Simulation summary

compound, symmetry, functional, average net Bader charge per La atom [e], average net Bader charge per Co atom [e], average net Bader charge per Ag atom [e]
Ag₂CoLa₆, No. 14, r²SCAN, 0.83, -1.55, -1.73